Calculated properties

Crystal & Space group & Case & Theory & Remark & Defect formation energy [eV] \\
\hline
TiCuSb & #139 & neutral Cu self-interstitial (Cu$_{\mathrm{i}}$), 30 atoms per supercell, pure elements as reference & LDA & doubtful: it includes the strain energy of another functional's geometry & 0.80 \\
Sr$_{4}$PbO$_{5}$ & #79 & neutral Sr-on-Pb antisite (Sr$_{\mathrm{Pb}}$), 40 atoms per supercell, pure elements as reference & LDA & doubtful: it includes the strain energy of another functional's geometry & -3.45 \\
CaLaZn & I4mm & neutral La-on-Ca antisite, 27-atom cell, from the pure elements & r2SCAN & - & -0.06 \\
NiZnGa & Pmmm & neutral Ni vacancy, 36-atom cell, from the pure elements & HSE06 & doubtful: it includes the strain energy of another functional's geometry & 1.46 \\
Hf$_{4}$ZrSSe$_{9}$ & #156 & neutral H interstitial (H$_{\mathrm{i}}$), 45 atoms per supercell, pure elements as reference & HSE06+D3(BJ) & doubtful: it includes the strain energy of another functional's geometry & 1.19 \\
YSc$_{4}$AlN$_{6}$ & #25 & neutral N-site vacancy (V$_{\mathrm{N}}$) (site 2 of 6), 48 atoms per supercell, pure elements as reference & r2SCAN & - & 3.01 \\
GeSi$_{2}$ & #115 & neutral Si-site vacancy (V$_{\mathrm{Si}}$) (site 2 of 5), 48-atom cell, Si-rich growth conditions & r2SCAN & - & 3.26 \\
Sr$_{2}$ZrTiO$_{6}$ & #87 & neutral Ti-on-Sr antisite (Ti$_{\mathrm{Sr}}$), 30 atoms per supercell, pure elements as reference & PBEsol & - & 3.14 \\